Simulation summary

With r²SCAN, we obtain for a neutral iridium vacancy defect (Vac_{Ir}) in tetragonal Ti2Ir2In in P4/mbm (40-atom cell) an electronic DOS in a window of about ±0.4 eV centered on the Fermi energy of 0.619 states/eV per atom.
Calculations on tetragonal Mo5Ag2 in I4/mmm with r²SCAN+SOC yield an electronic DOS in a window of about ±0.4 eV centered on the Fermi energy of 0.784 states/eV per atom.